DFT results

SrLaInSn (space group F-43m)
functional: GGA-PBEsol
density of states within about 0.2 eV of the Fermi level: 0.668 states/eV per atom
mean Fermi velocity: 5.367 10⁵ m/s
shear modulus (Hill average): 18.97 GPa
Young's modulus (Hill average): 49.78 GPa
elastic constant C11: 53.27 GPa
elastic constant C12: 39.60 GPa

C49 hafnium digermanide
functional: vdW-DF3-opt1
calculated band gap: 0.00 eV
experiment: band gap = 0 eV (a metal, no gap)

BiSO (space group I4/mmm)
functional: GGA-PBEsol
remark: doubtful
Poisson's ratio (Hill average): 0.396

GaIn5P4Sb2 (space group #21)
functional: MACE-MPA-0+D3(BJ) (machine-learned potential)
formation energy: -0.13 eV per atom

magnesium mercury oxide Mg3HgO4 (space group #129)
functional: SOGGA
volume: 11.0 Å³ per atom

Ru4Sr2Ge2AsP (space group #38), +2% biaxial (100) strain at constant perpendicular cell length
functional: MACE-MPA-0 (machine-learned potential)
lowest optical phonon at the zone centre (negative if imaginary): 81.23 cm⁻¹

M'-type lutetium tantalate
functional: HSEsol
calculated band gap: 5.58 eV

Pt4AgTi4Cu intermetallic (space group #25)
functional: GGA-PBEsol
transverse speed of sound in a polycrystal: 2.385 km/s
elastic Debye temperature: 323.8 K

half-Heusler BiPdEr
functional: HSE
lowest optical phonon at the zone centre (negative if imaginary): 119.0 cm⁻¹

inverse Heusler CoTi2Si
functional: PBEsol+DMFT
largest lasting moment of a d shell in the paramagnet: 1.241 μB
largest instantaneous moment of a d shell: 1.970 μB

vanadium aluminum carbide MAX phase (space group #194), -3% [11-20] uniaxial strain, lateral dimensions fixed
functional: GGA-PBEsol
remark: without LO-TO splitting
highest zone-center phonon frequency: 756 cm⁻¹

TiHf3CN3 (space group #156)
functional: HSE
remark: doubtful: it includes the strain energy of another functional's geometry
formation energy: -1.47 eV per atom